Calculated properties

| formula | symmetry | system | method | lowest optical phonon at the zone centre (negative if imaginary) [cm⁻¹] |
|---|---|---|---|---|
| monoclinic InGa$_{2}$AlSb$_{2}$As$_{2}$ | Cm | under uniaxial strain of -3% in the [001] direction | PBE0+SOC | 50.45 |
| tetragonal AlLa$_{2}$Y | P4mm | - | MACE-MPA-0 (machine-learned potential) | 56.04 |